RPBE predicts that a Ga DB backed by three N atoms near the interface of SiO₂ with the polar faces of Al₀.₂₅Ga₀.₇₅N (0.6 Å into the Al0.25Ga0.75N from interface 1, the metal face, (0001), of Al0.25Ga0.75N against SiO2, total charge 0, reaction: among the atoms of Ga-H + HF, a step that breaks Ga-H and O-H and forms Al-F, Ga-O, Ga-O and H-H) (remark: one path at one site in one model; a more direct path may be much lower; may include a change elsewhere in the stack; more than one step, with one saddle converged; not checked against measurements) has a forward barrier of 0.84 eV and a reverse barrier of 0.50 eV.
r2SCAN on HSE06 geometries predicts that the Li-Sc pair (Li_{Ga}–Sc_{Ga}) in gallium(III) nitride (GaN) (charge 0, spin 1, about Cs symmetry, nucleus: N with 2 Ga at 1.89 Å, 1 Li at 1.94 Å and 1 Sc at 2.02 Å, 3.29 Å from the atom with the most spin) (remark: in a test radical the isotropic part was over 25% off the all-electron value) has an isotropic ¹⁴N hyperfine coupling a of 5.45 MHz and an axial ¹⁴N hyperfine coupling b (A∥ = a + 2b) of 2.89 MHz.
r2SCAN on PBEsol geometries predicts that titanium atoms randomly occupying aluminum lattice sites in copper dialuminide (CuAl₂) in I4/mcm, No. 140 (defect-to-lattice-site ratio 11.9:100, corresponding to 18% of the aluminum positions) has a density of states at the Fermi level of 0.46 states/(eV atom).
LC-ωPBE-D3(BJ)/SMD//B3LYP-D4 gives H₃PO₄-induced splitting of Zr(OH)₃-OZr(OH)₃ (ZrO₂ model cluster) at its Zr–O bond under aqueous conditions (with 2 more explicit water molecules and 1 mol dm⁻³ etchant, entering group attaches to the metal first, not the most favourable route found) (remark: this method missed its lab check; the metal has fewer neighbors than in many solids, so may react far more easily than its film; the metal may hold too few waters; ωB97M-V's barriers on metals are below measured ones; forms with a further bridge, which can be much lower, were left out) a Gibbs energy barrier at 25 °C (largest rise from the reactants or any minimum reached first) of 58.5 kJ/mol.
B3LYP-D4/C-PCM with 12 explicit outer waters predicts that [Ce(C₂H₅NO₂)₂(OH)₂(H₂O)₄]2+ (solvent: water) (dodecahedral, singlet, ligand bound by 2 carboxyl O, protonated at amine N ×2; ligand, in any protonation state: glycinate) has a mean bond length from Ce to the ligand's carboxyl O of 2.374 Å, a mean bond length from Ce to hydroxide of 2.157 Å, a mean bond length from Ce to water of 2.609 Å, a number of hydrogen bonds donated to the outer waters of 8 and a number of hydrogen bonds accepted from the outer waters of 5.
HSE predicts that Ca on Mg's site in MgZn3Se4 in P-43m (an ordered alloy) has an only stable charge of 0.00 e.
harmonic transition-state theory on rev-vdW-DF2 predicts that the cleavage of adsorbed N₂O to adsorbed NO plus adsorbed N on Mo(110) precovered to 1.1 PhMe per nm² (1.75 nm² surface supercell) (remark: this method missed its lab check on clean surfaces' barriers) has a log10 of the backward rate constant in s⁻¹ (300 °C, per site at unit coverages) of -9.8 and a log10 of the reaction probability per collision from the gas (300 °C, if the layer doesn't block it) of 0.0.
TASK gives a C dangling bond (backed by three Si) with added SH near the interface of Al2O3 on 4H-SiC(0001) (1.1 Å into the 4H-SiC from interface 2, the C face, (000-1), of 4H-SiC against Al2O3) (remark: one site in one model; shallow levels aren't counted; a lower structure may be missing; the passivant also bonds to other atoms; the passivant doesn't stay bonded at the defect; the defect moves or rebonds away from this site; a nearby site is lower; a lower state of another sort isn't counted; its depth differs with its charge) a stable charge with the Fermi level at the VBM of 4H-SiC of 0.00 e and a stable charge with the Fermi level at the CBM of 4H-SiC of -2 e.
r2SCAN+rVV10 predicts that BCl₃ on clean amorphous HfO₂ (adsorbed without dissociation, 0.84/nm²) (remark: one small patch, and a learned potential made the glass; at best metastable, as a reacted form is lower in r2SCAN+rVV10) has a deformation energy of the surface of 0.91 eV, a deformation energy of the adsorbate of 1.71 eV, an interaction energy of the deformed adsorbate and surface of -4.92 eV, a nonlocal dispersion term of the adsorption energy of -0.35 eV, a zero-point energy change on adsorption of 0.03 eV and a highest harmonic wavenumber of the adsorbate of 1060 cm-1.
transition-state theory with Eckart tunneling on PW6B95-D3(BJ)//ωB97X-D3(BJ) predicts that HfI₄ + HBr → HfBrI₃ + HI (gas-phase protonolysis) (remark: the same calculation in ωB97M-V missed its lab check on rates) has a log10 of the rate constant in cm³ molecule⁻¹ s⁻¹ (100 °C, high-pressure limit) of -15.2, a log10 of the rate constant in cm³ molecule⁻¹ s⁻¹ (200 °C, high-pressure limit) of -14.5, a log10 of the rate constant in cm³ molecule⁻¹ s⁻¹ (300 °C, high-pressure limit) of -14.1 and a log10 of the rate constant in cm³ molecule⁻¹ s⁻¹ (400 °C, high-pressure limit) of -13.7.
B3LYP-D4/C-PCM with 12 explicit outer waters predicts that [Pt(C₂H₆NO)(H₂O)₂]⁺ in aqueous solution (square planar, singlet, ligand bound by 1 alcohol O and 1 amine N; ligand, in any protonation state: ethanolamine) has a mean bond length from Pt to the ligand's alcohol O of 2.008 Å, a mean bond length from Pt to the ligand's amine N of 2.028 Å, a mean bond length from Pt to water of 2.094 Å, a number of hydrogen bonds donated to the outer waters of 6 and a number of hydrogen bonds accepted from the outer waters of 4.
PBEsol ΔSCF on r2SCAN+rVV10 geometries predicts that a C atom (bonded to 3 H and C) of intact adsorbed BuSH on hydroxyl-covered monoclinic ZrO₂(-111) with a bridging OH density of 4.5 × 10¹⁴ cm⁻² (adsorption density 0.75 nm⁻²) (remark: its lab check passed, but had no case like this; at best metastable, as a reacted form is lower; a bond of the surface opens) has a core-level C 1s binding energy (from the vacuum level of the adsorbate-free surface, calibrated to one measured line) of 289.49 eV.